DFT results

[vdW-DF2] Be2MgZnGe4N8 in Pm (remark: doubtful: it includes the strain energy of another functional's geometry): energy relative to the composition-weighted average of BeZnGe2N4 and BeMgGe2N4 in their Ama2 forms = -0.315 meV atom⁻¹